Within r2SCAN, triclinic Hg4Zn4Se5S3 [P1, #1] is found to have a mean nearest-neighbour (NN) distance of selenium for a coordination number of 4 of 2.563 Å.